Calculated properties

The reaction Ga(C2H5)3(g) → Ga(C2H5)2* + C2H5* (dissociative adsorption; Ga(C2H5)2 goes to the N atom and C2H5 to the In atom) at two bonded surface atoms (bare In and bare N) on clean InN(10-10) (1.61 nm² cell) was studied in r2SCAN+rVV10, where its Ga-N bond length of the newly formed bond in the product equals 1.88 Å and its C-In bond length of the newly formed bond in the product equals 2.19 Å.